Within r2SCAN meta-GGA, InSSi (R-3m) is found to have a r2SCAN λ_ep at a hole doping of 0.05 h⁺/atom of 0.399, a logarithmic average phonon frequency ω_log at 0.05 holes per atom in r2SCAN of 15.3 meV, an anisotropic T_c at a doping of 0.05 holes per atom (r2SCAN) of 0.6 K and a SC transition temperature (r2SCAN, hole-doped, 0.05 h⁺/atom) of 0.6 K.
InS3Si (P-31m) was studied in r2SCAN meta-GGA, where its r2SCAN λ_ep at a hole doping of 0.05 h⁺/atom equals 0.435, its logarithmic average phonon frequency ω_log at 0.05 holes per atom in r2SCAN equals 19.1 meV, its anisotropic T_c at a doping of 0.05 holes per atom (r2SCAN) equals 1.3 K and its SC transition temperature (r2SCAN, hole-doped, 0.05 h⁺/atom) equals 1.2 K.